Calculated properties

Task: estimate the r2SCAN meta-GGA result for SrGa2Sn3 [Pmn21].
Answer: ρ 5.82 g cm⁻³, E_compound − E_competing phases -14 meV atom⁻¹, crystal binding energy relative to isolated atoms 3.24 eV per atom and electronic density of states at the Fermi level N(EF) 0.01 per eV per atom

Q: What does r²SCAN+D4 give for AgSbSe2 [R-3m, no. 166]?
A: The ρ is 6.85 g cm⁻³, the E_compound − E_competing phases is 16 meV atom⁻¹ and the electronic density of states at the Fermi level N(EF) is 0.01 per eV per atom.
Experimentally, it has a density of 6.6 g/cm³ (rhombohedral).

Q: What does r²SCAN+rVV10 give for Fe2Mg2Se5 [Pmmn, no. 59]?
A: The ρ is 4.57 g cm⁻³, the E_compound − E_competing phases is 59 meV atom⁻¹ and the crystal binding energy relative to isolated atoms is 3.80 eV per atom.

Q: What does r2SCAN meta-GGA give for PtSrF6 [R-3m, no. 166]?
A: The ρ is 6.19 g cm⁻³, the E_compound − E_competing phases is 9 meV atom⁻¹ and the crystal binding energy relative to isolated atoms is 4.22 eV per atom.